Computed values

ωB97M-V//ωB97X-D3(BJ) gives gaseous GaMe(NiPr2) (name: (diisopropylamido)(methyl)gallium) a Ga 4p component of the MO hosting the attached electron after geometry relaxation of the anion of 35 %, a Ga 4s component of the MO hosting the attached electron after geometry relaxation of the anion of 32 %, a C 2p component of the MO hosting the attached electron after geometry relaxation of the anion of 15 %, a H 1s component of the MO hosting the attached electron after geometry relaxation of the anion of 4 %, a residual weight of the relaxed anion's extra-electron orbital after projecting out the occupied free-atom shells of 5 % and a root-mean-square radius of the excess electron's orbital at the optimized anion geometry of 2.1 Å.
ωB97M-V//ωB97X-D3(BJ) predicts that gaseous GaMe2(OH) (name: hydroxodimethylgallium) (remark: the ion is at best metastable) has a Ga 4p component of the MO hosting the attached electron after geometry relaxation of the anion of 42 %, a Ga 4s component of the MO hosting the attached electron after geometry relaxation of the anion of 18 %, a C 2p component of the MO hosting the attached electron after geometry relaxation of the anion of 7 %, a H 1s component of the MO hosting the attached electron after geometry relaxation of the anion of 7 %, an O 2p component of the MO hosting the attached electron after geometry relaxation of the anion of 6 % and a C 2s component of the MO hosting the attached electron after geometry relaxation of the anion of 4 %.
ωB97M-V//ωB97X-D3(BJ) predicts that gaseous GaMe2Br (name: bromodimethylgallium) has a Ga 4p component of the MO hosting the attached electron after geometry relaxation of the anion of 42 %, a Ga 4s component of the MO hosting the attached electron after geometry relaxation of the anion of 21 %, a C 2p component of the MO hosting the attached electron after geometry relaxation of the anion of 10 %, a Br 4p component of the MO hosting the attached electron after geometry relaxation of the anion of 7 %, a H 1s component of the MO hosting the attached electron after geometry relaxation of the anion of 5 % and a residual weight of the relaxed anion's extra-electron orbital after projecting out the occupied free-atom shells of 10 %.
ωB97M-V//ωB97X-D3(BJ) predicts that gaseous GaHEt2 (name: diethylhydridogallium) (remark: the ion is at best metastable) has a Ga 4p component of the MO hosting the attached electron after geometry relaxation of the anion of 65 %, a Ga 4s component of the MO hosting the attached electron after geometry relaxation of the anion of 12 %, a H 1s component of the MO hosting the attached electron after geometry relaxation of the anion of 8 %, a C 2p component of the MO hosting the attached electron after geometry relaxation of the anion of 6 %, a residual weight of the relaxed anion's extra-electron orbital after projecting out the occupied free-atom shells of 7 % and a root-mean-square radius of the excess electron's orbital at the optimized anion geometry of 2.2 Å.
ωB97M-V//ωB97X-D3(BJ) predicts that gaseous Ga(SiH3)3 (name: tris(silyl)gallium) has a Ga 4p component of the MO hosting the attached electron after geometry relaxation of the anion of 62 %, a H 1s component of the MO hosting the attached electron after geometry relaxation of the anion of 13 %, a Ga 4s component of the MO hosting the attached electron after geometry relaxation of the anion of 8 %, a Si 3p component of the MO hosting the attached electron after geometry relaxation of the anion of 6 %, a residual weight of the relaxed anion's extra-electron orbital after projecting out the occupied free-atom shells of 10 % and a root-mean-square radius of the excess electron's orbital at the optimized anion geometry of 2.2 Å.